Computed values

monoclinic Na₄H₂O₂BrCl [Pm, #6], -2% [010] uniaxial strain / HSE06+BSE / binding energy of the lowest Q = 0 exciton 0.789 eV / photon energy of the first optically allowed exciton resonance 3.972 eV / index of refraction at 589 nm (excitons included) 1.769
tetragonal Cu₂TlAlS₄ [I4̄2m, #121] / DFT-PBEsol / elastic modulus C44 38.09 GPa / νH 0.339 / polycrystalline longitudinal elastic wave velocity vl 4.729 km/s / shear sound speed (polycrystalline) 2.335 km/s / Debye temperature from elastic wave velocities 288.6 K
Ga3AlP2Sb2 [P3m1], +1% uniaxial strain along [11-20] / PET-OMat-S (machine-learned potential) / minimum optical phonon frequency ω_min at the Γ point (imaginary modes negative) 38.03 cm-1
monoclinic MgP₂O₆ [C2/m, #12] / r2SCAN+D3(BJ) / hole effective mass (harmonic mean over directions) 2.031 m_0
monoclinic Ga₄TeSeS₂ [Cm, #8] / r2SCAN+D3(BJ) / hole effective mass (harmonic mean over directions) 0.372 m_0 / frequency of the highest optical mode at Γ in the computed cell 343.1 cm-1 / alloy formation enthalpy from the C2/m parent compounds Ga₂SeS and Ga₂TeS 8.87 meV/atom
CaLa2O4 [Fd-3m] / DFT (r2SCAN) / formation enthalpy -3.39 eV atom⁻¹
wolframite-type ScNbO₄, -2% [001] uniaxial strain / DFT-PBEsol / static dielectric constant 25.4
tetragonal Mn₃Pd₂ [P4/mmm, #123] / DFT-PBEsol (remark: not the ground state; doubtful) / average volume per atom 13.6 Å³/atom
monoclinic MgCdZnS₃ [Cm, #8] / DFT-PBEsol / hole effective mass (harmonic mean over directions) 0.460 m_0 / Voigt–Reuss–Hill shear modulus 21.82 GPa / VRH Young's modulus 58.87 GPa / νH 0.349 / polycrystalline longitudinal elastic wave velocity vl 5.008 km/s
monoclinic Al₂In₂PAs₃ [C2/m, #12], (001) biaxial strain, ε = +3.6% / DFT (r2SCAN) / minimum optical phonon frequency ω_min at the Γ point (imaginary modes negative) -57.57 cm-1
Ba3HfTi2P6 [C2/m] / hybrid DFT (HSE06) / average DOS within approximately ±0.4 eV of the Fermi level 0.144 states/eV per atom / frequency of the highest optical mode at Γ in the computed cell 326.6 cm-1 / alloy formation enthalpy from the R3̄m parent compounds BaTiP₂ and BaHfP₂ 9.758 meV/atom
tetragonal MgAu₂S₄ [I4₁/a, #88] / DFT-PBEsol (remark: doubtful) / static dielectric constant 23.6
CaTlInBr4 [Cm] / r2SCAN+rVV10 / formation enthalpy -1.63 eV atom⁻¹
hexagonal TaMoRu₃Pt₃ [P6̄m2, #187] / PBEsol+DMFT / maximum dynamically screened moment of a d shell in the paramagnetic state 0.069 μ_B / maximum instantaneous local moment of a d shell 1.788 μ_B / quasiparticle mass enhancement 1.121
tetragonal Ti₃MnFe₂ [P4/mmm, #123], at 8 gigapascals / hybrid DFT (HSE06) / net magnetic moment μ 0.09 Bohr magnetons per atom
orthorhombic BaCdPt₂In [F222, #22] / SevenNet-l3i5 (machine-learned potential) / Voigt–Reuss–Hill shear modulus 18.36 GPa / VRH Young's modulus 50.85 GPa / elastic modulus C11 89.73 GPa / elastic modulus C12 54.79 GPa / elastic modulus C13 69.90 GPa / elastic modulus C33 106.0 GPa